Sr2YAsO6 in R-3 by r2SCAN → O 2p PDOS per atom integrated over occupied states 5.1, VBM-referenced center of mass of the occupied O 2p partial DOS -1.99 eV
Zn2Pt8Nb in C2/m by r2SCAN → Nb 4d PDOS per atom integrated over occupied states 4.0, Nb 4d-band center vs. E_F (occupied states) -3.59 eV, Pt 5d PDOS per atom integrated over occupied states 9.0, Pt 5d-band center vs. E_F (occupied states) -3.45 eV, Zn 3d PDOS per atom integrated over occupied states 10, Zn 3d-band center vs. E_F (occupied states) -7.28 eV
Ga6CoLa2 in Fm-3m by r2SCAN → Ga 4s PDOS per atom integrated over occupied states 1.1, Ga 4s-band center vs. E_F (occupied states) -6.03 eV, Ga 4p PDOS per atom integrated over occupied states 2.0, Ga 4p-band center vs. E_F (occupied states) -2.94 eV
Zn7Sb2O12 in C2/c by r2SCAN → O 2p PDOS per atom integrated over occupied states 5.2, VBM-referenced center of mass of the occupied O 2p partial DOS -3.43 eV
La6Al2C in Fm-3m by r2SCAN → La 5d PDOS per atom integrated over occupied states 2.2, La 5d-band center vs. E_F (occupied states) -1.48 eV, La 4f PDOS per atom integrated over occupied states 0.1, La 4f-band center vs. E_F (occupied states) -1.31 eV, Al 3p PDOS per atom integrated over occupied states 2.2, Al 3p-band center vs. E_F (occupied states) -1.08 eV
SrIn7 in Fm-3m by r2SCAN → In 5s PDOS per atom integrated over occupied states 1.4, In 5s-band center vs. E_F (occupied states) -4.63 eV, In 5p PDOS per atom integrated over occupied states 1.8, In 5p-band center vs. E_F (occupied states) -2.98 eV
AuLa2Sb in Cmcm by r²SCAN+rVV10 → La 5d PDOS per atom integrated over occupied states 2.1, La 4f PDOS per atom integrated over occupied states 0.2, La 4f-band center vs. E_F (occupied states) -1.83 eV, Au 5d PDOS per atom integrated over occupied states 9.6, Au 5d-band center vs. E_F (occupied states) -4.82 eV, Sb 5s PDOS per atom integrated over occupied states 1.5
MoIr2Si in P4/mmm by r2SCAN → Ir 5d PDOS per atom integrated over occupied states 8.0, Ir 5d-band center vs. E_F (occupied states) -4.51 eV, Mo 4d PDOS per atom integrated over occupied states 5.2, Mo 4d-band center vs. E_F (occupied states) -3.23 eV, Si 3p PDOS per atom integrated over occupied states 2.7, Si 3p-band center vs. E_F (occupied states) -6.81 eV
PbRu2Ce2 in Cmmm by r2SCAN → Pb 6s PDOS per atom integrated over occupied states 1.5, Pb 6s-band center vs. E_F (occupied states) -8.81 eV, Pb 6p PDOS per atom integrated over occupied states 2.5, Pb 6p-band center vs. E_F (occupied states) -2.15 eV
ZnPtIrHf in F-43m by r2SCAN → Hf 5d PDOS per atom integrated over occupied states 3.1, Hf 5d-band center vs. E_F (occupied states) -3.78 eV, Ir 5d PDOS per atom integrated over occupied states 8.2, Ir 5d-band center vs. E_F (occupied states) -3.08 eV, Pt 5d PDOS per atom integrated over occupied states 9.0, Pt 5d-band center vs. E_F (occupied states) -4.15 eV
C10H13CuN3O7 in P-1 by r²SCAN+rVV10 → C 2p PDOS per atom integrated over occupied states 2.6, VBM-referenced center of mass of the occupied C 2p partial DOS -5.57 eV, O 2p PDOS per atom integrated over occupied states 4.9, VBM-referenced center of mass of the occupied O 2p partial DOS -4.00 eV
AlCr7VTa3 in P3m1 by r2SCAN → Al 3p PDOS per atom integrated over occupied states 2.4, Al 3p-band center vs. E_F (occupied states) -3.09 eV
La4Ni2In3 in P2/m by r2SCAN → In 5s PDOS per atom integrated over occupied states 1.2, In 5s-band center vs. E_F (occupied states) -5.43 eV, In 5p PDOS per atom integrated over occupied states 2.0, In 5p-band center vs. E_F (occupied states) -1.63 eV
EuCsSiS4 in P2_12_12_1 by r²SCAN+rVV10 → Cs 5p PDOS per atom integrated over occupied states 6.0, VBM-referenced center of mass of the occupied Cs 5p partial DOS -7.42 eV, Eu 5d PDOS per atom integrated over occupied states 1.7, Eu 4f PDOS per atom integrated over occupied states 6.4, VBM-referenced center of mass of the occupied Eu 4f partial DOS -0.97 eV, Si 3p PDOS per atom integrated over occupied states 2.2
C36 Fe2Hf in P6_3/mmc by r2SCAN → Hf 5d PDOS per atom integrated over occupied states 3.2, Hf 5d-band center vs. E_F (occupied states) -2.39 eV, Fe 3d PDOS per atom integrated over occupied states 6.7, Fe 3d-band center vs. E_F (occupied states) -2.53 eV
C9H10BF3N3P in P2_1 by r²SCAN+rVV10 → P 3p PDOS per atom integrated over occupied states 2.7, VBM-referenced center of mass of the occupied P 3p partial DOS -2.10 eV, N 2p PDOS per atom integrated over occupied states 3.0, VBM-referenced center of mass of the occupied N 2p partial DOS -5.50 eV, F 2p PDOS per atom integrated over occupied states 5.6, VBM-referenced center of mass of the occupied F 2p partial DOS -3.72 eV
NiYGe in Imm2 by r2SCAN → Y 4d PDOS per atom integrated over occupied states 2.2, Y 4d-band center vs. E_F (occupied states) -2.62 eV, Ni 3d PDOS per atom integrated over occupied states 8.9, Ni 3d-band center vs. E_F (occupied states) -1.81 eV, Ge 4s PDOS per atom integrated over occupied states 1.4, Ge 4s-band center vs. E_F (occupied states) -8.99 eV
BaSbF7 in P-1 by r2SCAN → F 2p PDOS per atom integrated over occupied states 5.6, VBM-referenced center of mass of the occupied F 2p partial DOS -2.92 eV
Ni3Ca2Si5 in Ibam by r2SCAN → Ni 3d PDOS per atom integrated over occupied states 8.9, Ni 3d-band center vs. E_F (occupied states) -2.45 eV, Si 3p PDOS per atom integrated over occupied states 3.1, Si 3p-band center vs. E_F (occupied states) -3.76 eV
La2Pt4In3Ge in P-4m2 by r2SCAN → Ge 4p PDOS per atom integrated over occupied states 2.8, Ge 4p-band center vs. E_F (occupied states) -3.25 eV
C17H20F2N4O3S in P1 by r²SCAN+rVV10 → N 2p PDOS per atom integrated over occupied states 3.5, VBM-referenced center of mass of the occupied N 2p partial DOS -4.60 eV, S 3p PDOS per atom integrated over occupied states 1.4, VBM-referenced center of mass of the occupied S 3p partial DOS -7.90 eV, F 2p PDOS per atom integrated over occupied states 5.2, VBM-referenced center of mass of the occupied F 2p partial DOS -6.68 eV
WAs2O8 in C2/m by r²SCAN+rVV10 → O 2p PDOS per atom integrated over occupied states 4.9, VBM-referenced center of mass of the occupied O 2p partial DOS -2.62 eV
GaMn2YC in Cmcm by r2SCAN → Y 4d PDOS per atom integrated over occupied states 2.1, Mn 3d PDOS per atom integrated over occupied states 5.6, Mn 3d-band center vs. E_F (occupied states) -2.82 eV, Ga 4s PDOS per atom integrated over occupied states 1.3, Ga 4s-band center vs. E_F (occupied states) -7.15 eV, Ga 4p PDOS per atom integrated over occupied states 2.7
SnCs2Br5Cl in I4mm by r²SCAN+rVV10 → Cs 5p PDOS per atom integrated over occupied states 6.0, VBM-referenced center of mass of the occupied Cs 5p partial DOS -6.43 eV, Sn 5s PDOS per atom integrated over occupied states 1.1, VBM-referenced center of mass of the occupied Sn 5s partial DOS -7.41 eV, Sn 5p PDOS per atom integrated over occupied states 1.9, Br 4p PDOS per atom integrated over occupied states 5.4
PuLiOSe in P4/nmm by r2SCAN → Se 4p PDOS per atom integrated over occupied states 5.0, VBM-referenced center of mass of the occupied Se 4p partial DOS -3.43 eV
MoPaY2O8 in Cmmm by r2SCAN → Y 4d PDOS per atom integrated over occupied states 1.1, VBM-referenced center of mass of the occupied Y 4d partial DOS -4.65 eV, Pa 6d PDOS per atom integrated over occupied states 1.5, VBM-referenced center of mass of the occupied Pa 6d partial DOS -5.12 eV, Pa 5f PDOS per atom integrated over occupied states 1.5, VBM-referenced center of mass of the occupied Pa 5f partial DOS -3.65 eV
SnCsBrF2 in Cm by r²SCAN+rVV10 → Br 4p PDOS per atom integrated over occupied states 5.6, VBM-referenced center of mass of the occupied Br 4p partial DOS -1.33 eV, F 2p PDOS per atom integrated over occupied states 5.7, VBM-referenced center of mass of the occupied F 2p partial DOS -3.44 eV
Ni4CoBa2Ge4 in C2/m by r2SCAN → Ba 5p PDOS per atom integrated over occupied states 6.0, Ba 5p-band center vs. E_F (occupied states) -13.78 eV, Co 3d PDOS per atom integrated over occupied states 7.7, Co 3d-band center vs. E_F (occupied states) -2.46 eV, Ni 3d PDOS per atom integrated over occupied states 8.9, Ni 3d-band center vs. E_F (occupied states) -2.08 eV
Sn2Rh2La in I4/mmm by r2SCAN → Sn 5s PDOS per atom integrated over occupied states 1.3, Sn 5s-band center vs. E_F (occupied states) -8.13 eV, Sn 5p PDOS per atom integrated over occupied states 2.7, Sn 5p-band center vs. E_F (occupied states) -3.20 eV
Zn3Au2La in P6/mmm by r2SCAN → La 5d PDOS per atom integrated over occupied states 2.7, La 5d-band center vs. E_F (occupied states) -2.42 eV, La 4f PDOS per atom integrated over occupied states 0.2, La 4f-band center vs. E_F (occupied states) -2.33 eV, Au 5d PDOS per atom integrated over occupied states 9.7, Au 5d-band center vs. E_F (occupied states) -5.08 eV
PtMnSc2C in P4/mmm by r2SCAN → C 2p PDOS per atom integrated over occupied states 3.6, C 2p-band center vs. E_F (occupied states) -3.16 eV
EuNaP2O7 in P2_1/c by r2SCAN → O 2p PDOS per atom integrated over occupied states 5.0, VBM-referenced center of mass of the occupied O 2p partial DOS -2.73 eV